crystal; space group; case; functional; remark; ΔEf [eV]
AuNiRhZn3Zr3; P3, no. 143; neutral gold-on-zirconium antisite defect, 27-atom cell, chemical potentials of the pure elements; DFT (r2SCAN); -; 1.7
Bi2Sb2Se3Te3; C2/m; neutral Bi-on-Se antisite (6-fold site), 30-atom cell, from the pure elements; HSE06+D3(BJ); doubtful: it includes the strain energy of another functional's geometry; 1.7
ordered Hf0.5Ti0.5GeO4; Imm2, no. 44; neutral oxygen-site vacancy (site 1 of 4), 24-atom cell, chemical potentials of the pure elements; r²SCAN+D3(BJ); -; 5.0
BaIn2Te4; I422, no. 97; neutral tellurium-site vacancy, 28-atom cell, chemical potentials of the pure elements; DFT (r2SCAN); -; 2.0
TaNi7; P-6m2; neutral Ni vacancy (site 2 of 3), 24-atom cell, Ta-rich; r²SCAN+SOC; doubtful: it includes the strain energy of another functional's geometry; 1.4
Hf4ZnN2S; P-6m2; neutral N vacancy, 32-atom cell, from the pure elements; PET-OMAD-S (machine-learned potential); -; 3.7
Sr3Ir4Sn4; I-42m; neutral Sr vacancy, 33-atom cell, from the pure elements; DFT (r2SCAN); -; 2.5
CrAs2; Pnn2; neutral Cu interstitial, 36-atom cell, As-rich; hybrid DFT (HSE06); doubtful: it includes the strain energy of another functional's geometry; 2.7
Ti5Cu3Al2; P3m1; neutral Cu vacancy (site 1 of 3), 40-atom cell, from the pure elements; PET-MAD-S 1.6 (machine-learned potential); -; 1.1
Sc6SnSe5; C2/m; neutral Sn-on-Se antisite (site 1 of 3), 36-atom cell, from the pure elements; hybrid DFT (HSE06); doubtful: it includes the strain energy of another functional's geometry; 1.9
Al6CrTi; P4/mmm, no. 123; neutral chromium-on-aluminum antisite defect (next to 8 Al, 2 Cr and 2 Ti), 32-atom cell, chemical potentials of the pure elements; PET-OMat-S (machine-learned potential); -; 1.1
CoAlSi; P21/m; neutral Co-on-Si antisite, 36-atom cell, from the pure elements; PET-OMat-S (machine-learned potential); -; 1.1
ordered ZnS0.4Se0.2Te0.4; Cm, no. 8; neutral tellurium-site vacancy (site 2 of 2), 30-atom cell, chemical potentials of the pure elements; DFT (r2SCAN); -; 3.0
CuS8Sc4Y; R3m, no. 160; neutral sulfur-site vacancy (next to 4 Sc), 28-atom cell, chemical potentials of the pure elements; PET-OMat-S (machine-learned potential); -; 4.2
Y6NiSb2; P-62m; neutral Y vacancy (11-fold site), 27-atom cell, from the pure elements; hybrid DFT (HSE06); doubtful: it includes the strain energy of another functional's geometry; 2.0
As4Ga6InP3; R3m, no. 160; neutral arsenic-on-phosphorus antisite defect (site 2 of 3), 42-atom cell, chemical potentials of the pure elements; r²SCAN+D3(BJ); doubtful: it includes the strain energy of another functional's geometry; 0.2